First-principles data

According to r2SCAN, Al substituting for Pd in Pd2B in Pnnm (1 in 16) has a lattice parameter a of 4.585 angstrom, a lattice parameter b of 5.264 angstrom, a c-axis lattice parameter of 3.174 angstrom, an average bond length at the dopant site (3 nearest neighbors) of 2.301 angstrom and a ΔV/V (per-atom volumes) of 0.600 %.
At the SOGGA level, the (010) surface of ScBi3Se6 in P21/m (8.0 Å film) shows a valence band maximum below the vacuum level of 5.3 eV.
At the PBEsol level, the neutral point defect Ni_As in NiBiAsO₅ in No. 2 (32-atom cell, from the pure elements) shows a formation energy E_f of 3.5 eV.
At the r2SCAN level, AuCoO₂ in No. 166 shows a lattice parameter a of 2.883 angstrom and a c-axis lattice parameter of 18.25 angstrom.
At the r2SCAN level, the neutral point defect Hᵢ in Au₈Cu₃ in No. 12 (33-atom cell) shows a near-Fermi-level density of states (DOS, window half-width ≈ 0.4 eV) of 0.273 states/eV per atom.
At the PBEsol level, ScAuAg(110) in No. 123 (9.9 Å film) shows a computed band gap of 0.0 eV.
According to r2SCAN, TaCuZn2 in Cmmm has a V/N of 14 Å^3/atom.
At the BEEF-vdW level, the neutral point defect V_Nb in Ta₂NbWS₈ in No. 156 (48-atom cell, from the pure elements) (remark: doubtful: it includes the strain energy of another functional's geometry) shows a formation energy E_f of 5.4 eV.